{"formula": "zinc-blende CdTe", "sg": "F-43m", "case": "(110) surface, 11.7 Å film", "xc": "DFT-r2SCAN", "ionisation energy [eV]": 5.54, "experiment": "ionisation energy 5.79 eV (single crystal, (110) face, 1x1 surface)"}
{"formula": "rhombohedral bismuth", "sg": "R-3m, #166", "case": "(11-20) surface plane, 4.6 Å film", "xc": "r²SCAN+rVV10", "density of states within about 0.2 eV of the Fermi energy [states/eV per atom]": 0.300}
{"formula": "GaAl3PSb3", "sg": "Cm, #8", "xc": "PET-MAD-S 1.6 (machine-learned potential)", "mean atomic volume [Å^3/atom]": 26.9}
{"formula": "ScBi2AlO6", "sg": "R-3", "xc": "DFT-PBEsol", "unit-cell parameter a [Å]": 5.620, "cell parameter along the c axis [Å]": 13.24}
{"formula": "Hf4ZrS10", "sg": "C2/m, #12", "case": "nanosheet, 1 layer", "xc": "MACE-MPA-0+D3(BJ) (machine-learned potential)", "E_form [eV/atom]": -1.60}
{"formula": "PtPd2NiSi4", "sg": "Pm, #6", "case": "neutral Pd antisite on the Pt site (site 1 of 2), 32-atom cell, from the pure elements", "xc": "vdW-DF2", "remark": "doubtful: it includes the strain energy of another functional's geometry", "energy of formation [eV]": 0.33}
{"formula": "3R-tungsten disulfide", "case": "nanosheet, 5 layers", "xc": "rev-vdW-DF2", "remark": "doubtful", "electron affinity χ [eV]": 4.14}
{"formula": "Co2Al3", "sg": "C2/m", "xc": "PET-OMat-S (machine-learned potential)", "mean atomic volume [Å^3/atom]": 13.4}
{"formula": "Heusler MnCo2Si", "case": "(110) surface plane, 5.9 Å film", "xc": "DFT-PBEsol", "mean nearest-neighbour distance [Å]": 2.350, "slab thickness between the outermost nuclei [Å]": 4.141, "minimum interatomic distance [Å]": 2.279}
{"formula": "Li2SO", "sg": "P63mc, #186", "xc": "DFT-PBE", "crystal density [g/cc]": 2.031, "mean nearest-neighbour distance [Å]": 2.032, "unit-cell parameter a [Å]": 3.668, "cell parameter along the c axis [Å]": 8.690, "mean O NN distance [Å]": 1.760, "mean S NN distance [Å]": 1.760}
{"formula": "SiO2", "sg": "I41/amd", "case": "N substituting for O, 25% N", "xc": "DFT-PBEsol", "total magnetic moment per cell [μ_B]": 1, "maximum local spin moment [μ_B]": 0.394}
{"formula": "SnC", "sg": "Pnnm", "xc": "DFT-PBE", "density of states within about 0.4 eV of the Fermi energy [states/eV per atom]": 0.113}
{"formula": "GST124", "sg": "R3m, #160", "case": "nanosheet, 1 layer", "xc": "rev-vdW-DF2", "remark": "doubtful", "ionisation energy [eV]": 4.76}
{"formula": "aluminum nitride", "case": "neutral vacant N site, 36-atom cell, N-rich", "xc": "PET-OMat-S+D3(BJ) (machine-learned potential)", "energy of formation [eV]": 4.78}
{"formula": "BiSbSTe2", "sg": "R3m, #160", "case": "neutral Sb antisite on the Bi site, 35-atom cell, from the pure elements", "xc": "PET-MAD-S 1.6+D3(BJ) (machine-learned potential)", "energy of formation [eV]": 0.35}
{"formula": "Zn2SSe", "sg": "P63mc, #186", "xc": "SevenNet-0 (machine-learned potential)", "mean atomic volume [Å^3/atom]": 21.9}